Task: estimate the r²SCAN result for vanadium (V, which isn't a vacancy) on Zr's site in ZrSiO4 (I41/amd).
Answer: m$_{loc}$(V), q = -2, PAW-sphere projection 2.64 Bohr magnetons